Crystal & Symmetry & Method & Remark & E − E(I41/amd) [meV/atom] \\
\hline
YVO4 & Cmcm & WC & doubtful: it includes the strain energy of another functional's geometry & 94.26 \\